{"compound": "gaseous GaH3(OH2)", "system": "name: aquatrihydridogallium", "method": "binary-encounter-Bethe (BEB) theory on Hartree-Fock orbitals with an ωB97M-V threshold", "remark": "not checked against measurements", "total electron ionization (EI) cross-section maximum [Å²]": 6.75, "E(σ_max) for electron-impact ionization [eV]": 74}
{"compound": "gaseous Ru(iPrCp)2", "system": "name: bis(isopropylcyclopentadienyl)ruthenium", "method": "binary-encounter-Bethe (BEB) theory on Hartree-Fock orbitals with an ωB97M-V threshold", "remark": "not checked against measurements; Hartree-Fock's electronic state may differ from DFT's", "total electron ionization (EI) cross-section maximum [Å²]": 43.5, "E(σ_max) for electron-impact ionization [eV]": 74}
{"compound": "gaseous AsS2", "system": "name: arsenic disulfide", "method": "binary-encounter-Bethe (BEB) theory on Hartree-Fock orbitals with an ωB97M-V threshold", "remark": "not checked against measurements; its ionization threshold is unsure", "total electron ionization (EI) cross-section maximum [Å²]": 10.7, "E(σ_max) for electron-impact ionization [eV]": 59}
{"compound": "gaseous CO(OH)2", "system": "name: carbonic acid", "method": "binary-encounter-Bethe (BEB) theory on Hartree-Fock orbitals with an ωB97M-V threshold", "total electron ionization (EI) cross-section maximum [Å²]": 6.03}
{"compound": "gaseous Co(SiCl3)(CO)4", "system": "name: tetracarbonyl(trichlorosilyl)cobalt", "method": "binary-encounter-Bethe (BEB) theory on Hartree-Fock orbitals with an ωB97M-V threshold", "remark": "not checked against measurements; its ionization threshold is unsure; Hartree-Fock's electronic state may differ from DFT's", "total electron ionization (EI) cross-section maximum [Å²]": 22.9, "E(σ_max) for electron-impact ionization [eV]": 90}
{"compound": "gaseous Zr(NH2)4", "system": "name: tetraamidozirconium", "method": "binary-encounter-Bethe (BEB) theory on Hartree-Fock orbitals with an ωB97M-V threshold", "remark": "not checked against measurements; Hartree-Fock's electronic state may differ from DFT's", "total electron ionization (EI) cross-section maximum [Å²]": 15.2, "E(σ_max) for electron-impact ionization [eV]": 76}
{"compound": "gaseous Zn(tBu)2", "system": "name: bis(tert-butyl)zinc", "method": "binary-encounter-Bethe (BEB) theory on Hartree-Fock orbitals with an ωB97M-V threshold", "remark": "not checked against measurements", "total electron ionization (EI) cross-section maximum [Å²]": 24.5, "E(σ_max) for electron-impact ionization [eV]": 75}
{"compound": "gaseous Si(iPr)Cl3", "system": "name: trichloro(isopropyl)silane", "method": "binary-encounter-Bethe (BEB) theory on Hartree-Fock orbitals with an ωB97M-V threshold", "remark": "not checked against measurements", "total electron ionization (EI) cross-section maximum [Å²]": 19.1, "E(σ_max) for electron-impact ionization [eV]": 73}
{"compound": "gaseous CH3CF2", "system": "name: 1,1-difluoroethyl radical", "method": "binary-encounter-Bethe (BEB) theory on Hartree-Fock orbitals with an ωB97M-V threshold", "total electron ionization (EI) cross-section maximum [Å²]": 6.15}
{"compound": "gaseous SrF", "system": "name: strontium monofluoride", "method": "binary-encounter-Bethe (BEB) theory on Hartree-Fock orbitals with an ωB97M-V threshold", "remark": "not checked against measurements", "total electron ionization (EI) cross-section maximum [Å²]": 5.87, "E(σ_max) for electron-impact ionization [eV]": 37}
{"compound": "gaseous Ta(SiH3)Cl4", "system": "name: tetrachloro(silyl)tantalum", "method": "binary-encounter-Bethe (BEB) theory on Hartree-Fock orbitals with an ωB97M-V threshold", "remark": "not checked against measurements; Hartree-Fock's electronic state may differ from DFT's", "total electron ionization (EI) cross-section maximum [Å²]": 19.7, "E(σ_max) for electron-impact ionization [eV]": 70}
{"compound": "gaseous GeO2", "system": "name: germanium dioxide", "method": "binary-encounter-Bethe (BEB) theory on Hartree-Fock orbitals with an ωB97M-V threshold", "total electron ionization (EI) cross-section maximum [Å²]": 5.59}
{"compound": "gaseous MoCp(OMe)2", "system": "name: (cyclopentadienyl)dimethoxomolybdenum", "method": "binary-encounter-Bethe (BEB) theory on Hartree-Fock orbitals with an ωB97M-V threshold", "remark": "not checked against measurements; its ionization threshold is unsure; Hartree-Fock's electronic state may differ from DFT's", "total electron ionization (EI) cross-section maximum [Å²]": 24.2, "E(σ_max) for electron-impact ionization [eV]": 78}
{"compound": "gaseous C6H5I", "system": "name: iodobenzene", "method": "binary-encounter-Bethe (BEB) theory on Hartree-Fock orbitals with an ωB97M-V threshold", "remark": "not checked against measurements", "total electron ionization (EI) cross-section maximum [Å²]": 17.2, "E(σ_max) for electron-impact ionization [eV]": 68}
{"compound": "gaseous MoO2Cl", "system": "name: chlorodioxomolybdenum", "method": "binary-encounter-Bethe (BEB) theory on Hartree-Fock orbitals with an ωB97M-V threshold", "remark": "not checked against measurements; Hartree-Fock's electronic state may differ from DFT's", "total electron ionization (EI) cross-section maximum [Å²]": 9.11, "E(σ_max) for electron-impact ionization [eV]": 87}
{"compound": "gaseous SiCl3(OH)", "system": "name: trichloro(hydroxy)silane", "method": "binary-encounter-Bethe (BEB) theory on Hartree-Fock orbitals with an ωB97M-V threshold", "remark": "not checked against measurements", "total electron ionization (EI) cross-section maximum [Å²]": 12.6, "E(σ_max) for electron-impact ionization [eV]": 76}